| Compound | Space group | System | Functional | Remark | Electron affinity [eV] |
|---|---|---|---|---|---|
| ordered Hg0.25Zn0.75S(010) | #8 | 3.9 Å slab | PBEsol+D3(BJ) | - | 3.17 |
| ScAlN2 | R-3m | (11-20) surface, 4.5 Å film | BLYP | - | 2.94 |
| CaMg2Sb2 (calcium magnesium antimonide) | #164 | (10-11) surface, 10.6 Å slab | PBEsol | - | 3.99 |
| PbSeO3 | P21/m | sheet, 1 layer | r²SCAN+rVV10 | - | 1.86 |
| rock salt LiCl(110) | #225 | 16.1 Å slab | PBE+D3 | - | 1.15 |
| Bi3Sb3Se4Te5 | #8 | two-dimensional (2D) nanosheet, 2-layer | PBE+D3(BJ) | doubtful | 4.47 |
| Cd2AsCl | P3m1 | (11-20) surface, 6.8 Å film | PBE | - | 4.23 |
| β-Ge3N4(0001) | - | 7.8 Å slab | PBE0@PBE | - | 4.56 |
| YSc2N3 (yttrium scandium nitride) | #139 | (110) surface, 9.3 Å slab | PBE | - | 3.15 |
| CdZnO2 | R3m | (11-20) surface, 6.7 Å film | PBE | - | 4.82 |
| BiSb3Se6 | - | sheet | PBE | - | 4.87 |
| orthorhombic ZnGeN2(100) | - | 8.3 Å slab | PBE | - | 4.41 |
| ordered In0.5Al0.5P(11-20) | #160 | 4.0 Å slab | PBE | - | 3.50 |
| BiSbOS2 | - | two-dimensional (2D) nanosheet | PBEsol+D3(BJ) | doubtful | 3.18 |
| LiC (lithium carbide) | #71 | (100) surface, 10.9 Å slab | LDA | - | 3.10 |
| GaAl2As3 (gallium aluminum arsenide) | - | film, in (100) orientation,, ~10 Å thick ({110} of the parent cubic lattice) | PBEsol | - | 4.46 |